Computed values

interstitial H in amorphous In-Sn-O with an In/Sn atomic ratio of 9/1 (structure 3, 153 atoms per cell, EF = EC, μ = ½E(H2)) was studied in hybrid DFT (HSE06) (remark: a learned potential made the glass; not checked against measurements), where its formation energy at the most stable site (charge +1) equals -1.49 eV and its formation energy at the most stable site (charge -1, counting only the hydride at -1) equals 1.24 eV.
The band of the bend of OH bonded to two Hf (the lower in wavenumber of 2 such; 2 modes per cell) at the reacting site before the step O-H* + MoOCl4 → O-MoOCl3* + HCl on hydroxylated monoclinic HfO2(-111), with 2.3 terminal OH and 2.3 bridging OH per nm² (1.3 nm² cell) was studied in rev-vdW-DF2 (remark: such values missed their lab check in r2SCAN+rVV10; other bonds also changed, which the equation doesn't show), where its harmonic wavenumber (intensity-weighted mean) equals 939 cm-1.
The reaction Mg (adatom) + Al (top layer) → Mg (top layer) + Al (adatom) (an adatom's exchange into the top layer) on clean (110) surface of AlAs (lateral cell area of 1.36 nm²) was studied in r2SCAN+rVV10 (remark: not checked against measurements), where its activation barrier equals 1.50 eV and its reverse barrier equals 1.39 eV.
F on O's site next to F on O's site in MgO [Fm-3m] (charge +1, spin 1/2, about D2h symmetry) was studied in DD-PBE0 on HSE06 geometries (remark: this charge is never the stable one), where its net spin on all the F atoms equals 0.21 electrons, its net spin on all the Mg atoms equals 0.53 electrons and its net spin on all the O atoms equals 0.26 electrons.
A recoiling F atom in AlF3 (α-AlF3 structure, bonded to 2 Al, 176-atom cell at 0 K, kicked along [-0.81 -0.19 1 0.1], 79° from pointing at a bonded neighbour, on a line that passes 0.8 Å from the F atom 3.3 Å ahead, one trajectory after a recoil of 35.7 eV) was studied in r2SCAN molecular dynamics, where its kinetic energy of the struck atom (at 30.11 fs) equals 0.71 eV, its kinetic energy of the struck atom (at 44.79 fs) equals 0.10 eV, its kinetic energy of the struck atom (at 69.43 fs) equals 0.34 eV, its kinetic energy of the struck atom (at 103.52 fs) equals 0.55 eV, its kinetic energy of the struck atom (at 151.46 fs) equals 0.18 eV and its kinetic energy of the struck atom (at 229.11 fs) equals 0.35 eV.
The Zn-vacancy pair (Zn(Al)–V(Al)) in wurtzite AlN (total magnetic moment 3 μB for q = -1 and 2 μB for q = -2) was studied in DD-r2SCAN (remark: the spin is unsure; the pair isn't bound at some charges; such values missed their lab check), where its vertical emission energy if radiative (electron capture at charge -1) equals 3.07 eV, its vertical photoionization energy (electron release from charge -2) equals 4.53 eV, its vertical emission energy if radiative (hole capture at charge -2) equals 2.12 eV and its vertical photoionization energy (hole release from charge -1) equals 3.58 eV.
Within PBEsol ΔSCF on r2SCAN+rVV10 geometries, a C atom (in C6H18N3Si; bonded to 3 H and N; 3.3 Å above the adsorbate-free surface's top heavy atom) of reacted SiH(NMe2)3 (split into C6H18N3Si (on Pd) and H (on Pd)) on bare Pd(111) (coverage 0.95 per nm²) (remark: its lab check passed, but had no case like this; other products may be lower) is found to have a core-level C 1s binding energy (from the Fermi level, calibrated to one measured line) of 285.14 eV.
Within LAK on r2SCAN geometries, a Zn atom (bonded to 4 O; 2.28 Å from the defect) at interstitial H (charge -1; as a hydroxyl; nearest metals Zn at 2.3 Å, In at 2.5 Å, Zn at 2.5 Å, In at 2.7 Å and In at 3.0 Å) in amorphous InGaZnO_x (In/Ga/Zn molar ratio 3/1/1) (remark: such values missed their lab check; a learned potential made the glass; metals trap two of the electrons, and in HSE06 such forms are almost never as stable as charge +1; the sign means little, as η is near 1) is found to have a quadrupole coupling C_Q of ⁶⁷Zn of 12.1 MHz.
Within LDA + Kubo-Greenwood on PBEsol geometries, randomly placed Ta atoms on Zr sites in ZrN [Fm-3m] (2.9 per 100 lattice sites, or 6% of the Zr sites, atoms at rest, averaged over directions) (remark: spin-orbit coupling, which is left out, could raise it) is found to have a residual resistivity of 2.5 μΩ cm and a residual resistivity per defect concentration of 0.87 μΩ cm per % of sites.
Within DD-PBE0 on HSE06 geometries, a Tc-on-Ge substitution (Tc(Ge)) in tetragonal GeO2 (charge +2, spin 1/2, about D2h symmetry, nucleus: Tc with 6 O at 1.88 Å, part of the defect and with the most spin) (remark: transition-metal guests' couplings missed their lab check; the orbital term is left out, and may be large) is found to have an isotropic ⁹⁹Tc hyperfine coupling a of -269 MHz and an axial ⁹⁹Tc hyperfine coupling b (A∥ = a + 2b) of -136 MHz.
Within optB88-vdW//rev-vdW-DF2, the reaction Mo(CH2CHCH2)Cp(CO)2* → Mo(cyclo[CCHCHCHCH])(CH2CHCH2)(CO)2* + H* on Mo(110) precovered with 9.1 CO per nm² (1.75 nm² cell) (remark: the same calculation in rev-vdW-DF2 missed its lab check on clean surfaces' barriers; the barrier may be far too high, as the path may not begin at the reactant's lowest pose; any barrier to entering the layer is left out) is found to have an energy of the transition state relative to the gas-phase reactant of -0.30 eV.
Within rev-vdW-DF2, the band of the wag of BH2 bonded to Si (one mode per cell) at the reacting site after the step BH3(g) → BH2* + H* (at the two atoms of one dimer (bare Si and bare Si)) on clean Si0.25Ge0.75(001) with the 2×1 reconstruction (A_cell = 2.5 nm²) (remark: not checked against measurements; the product may have lower forms) is found to have an infrared intensity (per cell, field normal to the surface) of 5.4 km/mol.
Within rev-vdW-DF2, the Rh(CO)2/RhAl(110) adsorption system (Al/Rh-terminated, 5.9 Al(CH3)/nm² preadsorbed) (lateral cell area: 1.01 nm²) is found to have a shortest bond from adsorbate Rh to surface Al of 2.54 Å, a shortest bond from adsorbate Rh to surface Rh of 2.99 Å, a Rh-C bond length within the adsorbate of 1.89 Å and a C-O bond length within the adsorbate of 1.16 Å.
Within rev-vdW-DF2, the band of the C-H stretch of CH bonded to two C and Rh (the higher in wavenumber of 2 such; 4 modes per cell) at the reacting site before the step C5H5* + H* → CpH (earlier: CpH dissociates at a bond to H) on bare rhodium (111) substrate (A_cell = 1.0 nm²) (remark: such values missed their lab check in r2SCAN+rVV10) is found to have a harmonic wavenumber (intensity-weighted mean) of 3088 cm-1.
the aqueous cleavage of the Si-Ge bond of SiH2(GeH3)-GeH3 (a cluster model of SiGe) by water (4 further explicit waters, in pure water, direct path with no adduct) was studied in ωB97M-V/C-PCM//B3LYP-D4 (remark: this method missed its lab check; the change with temperature is unreliable; ωB97M-V's barriers for Ge and SiGe are far above those from measured etch rates), where its log10 of the Eyring rate per bond in s⁻¹ (80 °C, in pure water) equals -8.0 and its log10 of the Eyring rate per bond in s⁻¹ (160 °C, in pure water) equals -5.9.
A Si dangling bond (backed by two Si and one Ge, a centre of the Pb family) near the interface of SiO2 on pseudomorphic Si0.75Ge0.25(001) with the in-plane lattice constant of Si (0.9 Å into the Si0.75Ge0.25 from interface 1, total charge 0, reaction: Si-H + H2S → Si-SH + H2) was studied in HISS (remark: one path at one site in one model; not checked against measurements), where its energy of the transition state relative to the neutral passivated site alone and H2S in the gas equals 2.38 eV.
Within r2SCAN+rVV10, a loss peak (mostly the Si-H stretch of SiH bonded to three Si) in the infrared difference spectrum (after less before, reacting groups only, field normal to the surface, 20 cm-1 line width) of the step Ge2H6(g) → GeH3* + GeH3* (at two bonded surface atoms (bare Ge and bare Ge)) on Si(110) with adsorbed H covering the rest of the surface (A_cell = 1.3 nm²) (remark: the product may have lower forms) is found to have a harmonic wavenumber of 2141 cm-1.
Within ωB97M-V without VV10//ωB97X-D3(BJ), gaseous Hf(NMe2)3(OSiH3) (name: tris(dimethylamido)(siloxo)hafnium) is found to have a dipole moment of 1.64 D.
Within PBEsol on HSE06 geometries, the Ga-Ga pair (Ga(Hf)–Ga(Hf)) in HfZrO4 [Pc] (polar orthorhombic phase, Hf and Zr in alternate (001) planes, charge -1, spin 1/2, about C1 symmetry, nucleus: O with 2 Hf at 2.04 to 2.14 Å and 1 Zr at 2.15 Å, 4.92 Å from the atom with the most spin) (remark: this charge is never the stable one) is found to have an isotropic ¹⁷O hyperfine coupling a of -3.35 MHz, an axial ¹⁷O hyperfine coupling b (A∥ = a + 2b) of -5.97 MHz, a quadrupole coupling eQVzz/h of ¹⁷O of 0.85 MHz and a net spin on the atom (in its Voronoi cell) of 0.037 electrons.
a substitutional carbon defect (C_O) near the interface of bixbyite In2O3(001) capped with amorphous Al2O3 (in the bixbyite In2O3 region, d = 6.2 Å from interface 1) was studied in hybrid DFT (HSE06) (remark: one site in one model; shallow levels aren't counted; includes a wider rearrangement of the stack; its depth differs with its charge), where its stable charge with the Fermi level at the VBM of bixbyite In2O3 equals 6 e and its stable charge with the Fermi level at the CBM of bixbyite In2O3 equals 2 e.
Within DFT (r2SCAN), a Ga atom (bonded to 5 O; 3.61 Å from the defect) at interstitial H (charge -1; as H on metal; nearest metals Ga at 1.5 Å, Ga at 2.6 Å, Ga at 2.6 Å, In at 2.9 Å and Zn at 3.2 Å) in amorphous InGaZnO_x (In/Ga/Zn molar ratio 1/4/1) (remark: such values missed their lab check; a learned potential made the glass; usually not the lowest form at this charge; includes a lasting rearrangement of the glass) is found to have a quadrupole coupling C_Q of ⁷¹Ga of 15.6 MHz and a field-gradient asymmetry η of 0.89.
Within HSE06//r2SCAN+rVV10, a Mo adatom on bare GaAs(110) (remark: the same calculation in r2SCAN+rVV10 missed its lab check on barriers; the adatom is metastable, as it's lower once it enters or rearranges the surface; it may sink or react before it hops; it lies within the top layers, so is no ordinary adatom; assumes that the spin changes freely along the path; functionals disagree on its spin) is found to have a hopping diffusion barrier in the easiest direction of 0.759 eV.
an orthorhombic (Pca2_1) ZrO2(001) ferroelectric capacitor with W(110) electrodes at zero bias (8 cation planes thick, bcc W strained to fit the film, abrupt single-domain model, polarization counted from cubic fluorite, with 1/2 F added for each outermost cation at its top interface, polarized toward the top interface) was studied in PBEsol with a finer k-mesh on r2SCAN+rVV10 geometries (remark: not checked against measurements; includes any change in the interface's reconstruction), where its energy change from the stoichiometric interface (relative to F2 at 0 K, uncorrected) equals -3.77 eV per F added.
An In atom (bonded to 6 O; 2.97 Å from the defect) at interstitial H (charge -1; as H on metal; nearest metals In at 1.8 Å, In at 1.9 Å, In at 3.0 Å, In at 3.1 Å and In at 3.1 Å) in amorphous In-Ga-O with In:Ga = 3:1 was studied in DFT (r2SCAN) (remark: such values missed their lab check, which had only other elements; a learned potential made the glass; usually not the lowest form at this charge), where its quadrupole coupling C_Q of ¹¹⁵In equals 208 MHz and its field-gradient asymmetry η equals 0.83.